Calculated properties

formula	symmetry	case	theory	result
MgCdZnO3	Cm	+3% uniaxial strain along [001]	DFT-PBEsol	ΔE vs. the undeformed cell 1.617 meV atom⁻¹; uniaxial stress σ (positive in tension) 1.486 GPa
Re3Te2Se2Br	-	2D sheet, +1% biaxial strain in its plane	HSE06@PBE	calculated lowest direct bandgap 1.794 eV